Computed values

r2SCAN meta-GGA predicts that MnFePd5Cd (space group P4/mmm) has a mean atomic volume of 15 Å^3/atom.
r2SCAN meta-GGA gives Ca3Pd6Sb5 (space group Pmmn) a net spin moment of 0.0 μB per atom.
r2SCAN meta-GGA gives GaGeO2 (space group R-3m) a ρ of 6.13 g cm⁻³, an energy above the lowest-energy combination of other phases of 183 meV/atom, an E_coh of 4.56 eV per atom and a Fermi-level density of states of 0.10 per eV per atom.
r2SCAN meta-GGA gives the (114) surface of ZrNi2Al5 (space group I4/mmm) (no spin) a WF of 4.5 eV.
the study of a defect in DD-RSH-CAM (with r2SCAN+rVV10's lattice and size correction) gives gallium substituting for carbon (GaC) in C2S2F4 (space group Pbca) a donor level below the CBM (DD-RSH-CAM) of 5.81 eV, an EA − E_VBM of the defect (DD-RSH-CAM) of 2.66 eV and a DD-RSH-CAM depth of the defect's deepest level from the nearer band edge of 2.66 eV.
HSE06 hybrid DFT gives Tl2Se3 (space group P61) a calculated lowest direct bandgap of 0.60 eV and a calculated SOC-corrected band gap of 0.54 eV.
band alignment (HSE06, as a correction to r2SCAN+rVV10) gives Bi2WO6(20-1) surface (space group C2/m) a HSE06 driving force for photocatalytic H₂ evolution at pH 7 of -0.11 eV, an E(O₂/H₂O) − EV (HSE06, pH 7) of 2.11 eV and a minimum HSE06 band-edge margin of the lowest-energy surface for straddling the water redox potentials at neutral pH of -0.11 eV.
r2SCAN meta-GGA gives Lu2O2(O2) (space group C2/m) an EST (electron) of 2.67 eV and a self-trapped electron level depth of 4.18 eV.
r2SCAN meta-GGA gives Ti6CN (space group P-31c) a K0 of 159 GPa.
r2SCAN meta-GGA predicts that La2Pt4AlSi3 (space group P-4m2) has a K0 of 148 GPa.
r2SCAN meta-GGA predicts that Cs2MgTe2 (space group Ibam) has a ρ of 3.97 g cm⁻³, an energy above the lowest-energy combination of other phases of -35 meV/atom and an E_coh of 2.82 eV per atom.
r2SCAN meta-GGA gives the (10-10) surface of Re3Pd (space group P63/mmc) a WF of 4.8 eV.
r2SCAN+rVV10 predicts that Cu2HfSe3(20-1) surface (space group C2/m) has a specific surface energy of 0.4 J/m^2.
r2SCAN meta-GGA gives FeNiCuGe2(0001) surface (space group P3m1) a specific surface energy of 1.1 J/m^2.
r2SCAN+U gives CdCo15(CO3)16 (space group R-3) a modulus of rigidity of 59 GPa and a modulus of elasticity in tension of 154 GPa.
r2SCAN meta-GGA predicts that YAsO3 (space group R3m) has a calculated band gap Eg of 4.7 eV.
r2SCAN meta-GGA gives a neutral missing oxygen atom (VO) in ScNb2O6 (space group P21/c) a change in total supercell magnetisation on introducing a vacancy of -4.98 μ_B.
r2SCAN meta-GGA gives Cu4Al3Sb(SO4)8(11-1) surface (space group C2/m) a specific surface energy of 0.3 J/m^2.
r2SCAN meta-GGA gives BeHf6N4(10-1) surface (space group C2/m) a WF of 3.6 eV.
r2SCAN+rVV10 predicts that Pt5Cd (space group Cmmm) has a K0 of 241 GPa.
r2SCAN+D4 gives AlGeSe (space group R-3m) a net spin moment of 0.0 μB per atom.
r2SCAN+rVV10 predicts that TmTaO4 (space group P2/c) has a K0 of 170 GPa.
r2SCAN+rVV10 predicts that ordered SrZr0.75Ti0.25O3(301) surface (space group I4mm) has a specific surface energy of 1.5 J/m^2.
r2SCAN+rVV10 predicts that ordered Hg0.5Cd0.5Te (space group I-42d) has a K0 of 43 GPa.
PBEsol, at the ground state's structure predicts that Sr4Al6O12Te (space group I-43m) has a predicted Ce³⁺ 5d level position below the host CBM of 0.17 eV.
HSE06 hybrid DFT gives TlPrTe4 (space group P4/nbm) (remark: 4f levels left out) a calculated lowest direct bandgap of 1.63 eV and a calculated SOC-corrected band gap of 0.56 eV.
r2SCAN meta-GGA gives La2Ni2Cd (space group Cmmm) a mean atomic volume of 23 Å^3/atom.
r2SCAN meta-GGA predicts that KMgAs (space group P4/nmm) has a mean atomic volume of 27 Å^3/atom.
r2SCAN meta-GGA gives Ag8Al7IrO16 (space group P-3m1) a net spin moment of 0.0 μB per atom.
r2SCAN+rVV10 predicts that PrBeN (space group Cmcm) has an energy cost of exfoliation per unit area (ΔE_exf) of 277.19 meV Å⁻².
r2SCAN meta-GGA gives Ba2InBi3(210) surface (space group Pnma) a specific surface energy of 0.4 J/m^2.
r2SCAN+rVV10 predicts that the (11-20) surface of SrTa4O11 (space group P6322) (remark: about 1.1 eV less on a face of like energy) has a semi-local DFT electron affinity (EA) of 4.06 eV and an ionisation potential from a semi-local functional of 8.13 eV.